Ba3Al2TiO8 [Cm], -1% biaxial strain in the (001) plane
functional: MACE-MPA-0 (machine-learned potential)
V/N: 15.4 Å³ per atom